HSE run on Ga₂V₂O₇ (space group C2/m, No. 12), (110) surface plane, 14.6-Å-thick slab (remark: doubtful: it includes the strain energy of another functional's geometry) finished: surface energy = 0.42 J/m^2
PET-OMat-S+D3(BJ) (machine-learned potential) run on HgPtCl₆ (space group C2/m, No. 12) finished: minimum optical phonon frequency ω_min at the Γ point (imaginary modes negative) = 40.97 cm-1
rev-vdW-DF2 run on tungsten monoboride (space group C2/c, No. 15), W-site Pt, sublattice concentration 1/14 finished: mean density of states in a window of roughly ±0.4 eV centred on E_F = 0.378 states/eV per atom
GGA-PBEsol run on VCrFeSi (space group F-43m) finished: lattice constant a = 5.647 Å, density = 6.892 g/cm³, ⟨d_NN⟩ = 2.445 Å, shortest interatomic distance = 2.445 Å
N12 run on SrCu₂Se₂ (space group P3̄m1, No. 164), (112̄0) surface plane, 10.3-Å-thick slab finished: calculated E_gap = 0.84 eV
r²SCAN run on PdNb2S2Se4 (space group C2/m), sheet, 1 layer finished: work function = 5.45 eV
PBEsol+D3(BJ) run on CsRb₂Ag₃BiSb (space group R3m, No. 160) (remark: doubtful: it includes the strain energy of another functional's geometry) finished: formation enthalpy = -0.20 eV atom⁻¹
PET-MAD-S 1.6 (machine-learned potential) run on SrLaAuGe (space group F4̄3m, No. 216), Ge-site Sb, sublattice concentration 1/8 finished: substitution energy E_sub = -0.93 eV